Compound & Case & Method & Remark & Result \\
\hline
amorphous TiO2 with 4.1 OH per nm² & reaction O-[C6H11]* + Ru(EtCp)2 → O-Ru(EtCp)* + [C6H11]EtCp (Ru(EtCp)2 = bis(ethylcyclopentadienyl)ruthenium) at a full inhibitor layer of 3-hexyne (bound by hexyne + H* → C6H11*; 2.7 per nm²), less one molecule per cell,, 1.46 nm² cell, gas at 10 Pa & transition-state theory on r2SCAN+rVV10 & not checked against measurements; an unconfirmed saddle; one patch of a glass that a learned potential made; with estimated vibrations & log10(ν / s⁻¹) of the reaction out of the adsorbed state at 250 °C 12.7; log10 of the forward rate constant from the adsorbed state (s⁻¹) at 250 °C -9.3 \\
unsupported 12-cation-layer HfO$_{2}$ (101) slab cleaved from the centrosymmetric orthorhombic Pbcn phase & indexed with a = 4.9 Å, b = 5.7 Å, c = 5.2 Å, no adsorbates & r2SCAN on r2SCAN+rVV10 geometries & not checked against measurements & surface energy σ (mean of both faces) 1.7 J/m2; energy difference E − E$_{m}$ (m: bulk monoclinic P21/c phase) 461.2 meV per cation; parent bulk phase energy with the monoclinic (P21/c) bulk set to zero 92.7 meV per cation; absolute vacuum-level difference between the two surfaces 0.00 eV \\
gaseous AlMe(SiMe3)⁺ & singlet, cation of: methyl(trimethylsilyl)aluminium & ωB97X-D3(BJ) & - & zero-point energy 4.026 eV \\
gas-phase abstraction CuCl + H → Cu + HCl & - & ωB97M-V//ωB97X-D3(BJ) & - & Eckart tunneling correction factor for the highest transition state at 100 °C 1; Eckart tunneling correction factor for the highest transition state at 200 °C 1; Eckart tunneling correction factor for the highest transition state at 300 °C 1; Eckart tunneling correction factor for the highest transition state at 400 °C 1 \\
the gas-phase reaction AsH2(NiPr2) → AsH2(NHiPr) + propene & - & ωB97M(2)//PBE0-D3(BJ) & not checked against measurements & molar enthalpy of reaction, Δ_rH_m, at 298 K 64.1 kJ mol⁻¹ \\
two-atom system of uncharged Zn and Hf in free space & lowest-energy state found, zero impact parameter, as a function of c.m. collision energy & scalar-relativistic ωB97M-V & not checked against measurements; lacks spin-orbit coupling, which matters here & r$_{min}$(E = 1 eV) 2.196 Å; r$_{min}$(E = 3 eV) 1.973 Å; r$_{min}$(E = 10 eV) 1.671 Å; r$_{min}$(E = 30 eV) 1.381 Å; r$_{min}$(E = 100 eV) 1.099 Å \\
Ge(111) with top-site H termination (one H per top Ge atom) and 0.8 I per nm² substituted for H & reaction H(surface) + HI(g) → I(surface) + H2(g), 1.25 nm² surface cell & RPA@PBEsol//r2SCAN+rVV10 & r2SCAN+rVV10 missed its lab check on metals & average reaction energy from zero to this coverage -1.08 eV \\
clean (010) face of orthorhombic NiSi (Pnma, shortest axis b) & F atom (bonded to C; one of 2 alike) of intact adsorbed CF2, surface coverage 0.89 nm⁻² & r2SCAN on r2SCAN+rVV10 geometries & the thin slab distorts; the surface is metastable, as it has a lower form; at best metastable, as a reacted form is lower; a bond of the surface opens & ground-state partial charge on F from Bader analysis -0.68 e; net Bader charge of the core-ionized fluorine atom, core-hole charge included 0.02 e; Bader electrons gained by the adsorbate upon core-hole creation (overestimates the charge transfer) 0.54; range of initial-state F 1s core-level shifts among like atoms (max − min) 0.08 eV \\
clean Si(001)-(2×1) surface with Ge as the topmost atomic layer & reaction Bi (second layer) + Ge (top layer) → Bi (top layer) + Ge (second layer) (direct exchange between the top two layers; the two bonded atoms swap places directly, with no adatom or vacancy to help), 2.36 nm² surface cell & rev-vdW-DF2//r2SCAN+rVV10 & not checked against measurements & reaction energy -0.98 eV \\
gas-phase reaction Nb(CH3O)5 → NbO(CH3O)4 + CH3 & - & a collision-limit estimate on ωB97M(2)//PBE0-D3(BJ) with Lindemann falloff & not checked against measurements & upper-limit log10 k (k in s⁻¹) at 300 °C with 100 Pa of N$_{2}$ as bath gas -11.6 \\
CF$_{3}$CHO⁺ + H + 2e⁻ channel in electron ionization of gaseous OCH$_{2}$CF$_{3}$ & parent molecule: 2,2,2-trifluoroethoxyl radical & B2GP-PLYP-D3(BJ)//ωB97X-D3(BJ) & not checked against measurements & thermochemical threshold at 0 K 12.07 eV \\
W substituting for one Al atom at a depth of 2.3 Å in Al-terminated θ-CuAl$_{2}$(001) & - & BEEF-vdW on rescaled rev-vdW-DF2 geometries & the same calculation in rev-vdW-DF2 missed its lab check on pure metals & W_Al defect formation energy with chemical potentials from solid W and solid Al 1.45 eV; segregation energy relative to the equivalent site 4.7 Å below the surface (negative if this site is favored) 0.26 eV \\
amorphous gallium zinc oxide with an atomic Ga:Zn ratio of 5:1 & Ga atom (neighbours O at 1.85, 1.87 and 1.89 Å; H at 1.54 Å; nearest metal Ga at 3.02 Å; 1.54 Å from the defect) at interstitial H (charge -1; as H on metal; nearest metals Ga at 1.5 Å, Ga at 1.8 Å, Ga at 3.0 Å, Ga at 3.1 Å and Ga at 3.2 Å) & LAK on r2SCAN geometries & such values missed their lab check; a learned potential made the glass; usually not the lowest form at this charge & ⁷¹Ga quadrupole coupling C_Q (eQV_zz/h) -16.2 MHz; asymmetry parameter η of the electric field gradient tensor 0.31 \\
free-standing graphene with a six-atom hole (one ring) & in a periodic sheet of 66 atoms & rev-vdW-DF2 on r2SCAN+rVV10 geometries & - & size of the largest atomic moment that opposes the main one (in its PAW sphere) 0.51 μB; size of the largest atomic moment (in its PAW sphere) 0.51 μB \\
Al(C$_{2}$H$_{5}$)I_ad → Al(C$_{2}$H$_{5}$)_ad + I_ad on Al-terminated γ-TiAl (110) & - & r2SCAN+rVV10//rev-vdW-DF2 & this method puts whole depositions too far uphill; the slab's lower magnetic state isn't used & reaction energy for separately adsorbed reactants and products 0.03 eV \\
reaction Rh(CH$_{2}$CHCH$_{2}$)* + O* → Rh* + CH$_{2}$CHCH$_{2}$O* on Rh(111) & - & rev-vdW-DF2 & this method puts whole depositions too far uphill & reaction energy for separately adsorbed reactants and products 0.88 eV \\